Ca₂YPaO₆ (space group R3, No. 146) | r2SCAN shifted to the HSE06 gap | absorption threshold for vertical transitions at α = 1 μm⁻¹: 5.59 eV | computed offset of the absorption onset above the band gap: 0.15 eV | absorption threshold for vertical transitions at α = 10 μm⁻¹: 6.23 eV | linear absorption coefficient (direct transitions, 589 nm): 0.00 per μm | η_max of an ideal 0.5 μm thick solar cell (direct transitions only): 0.0 %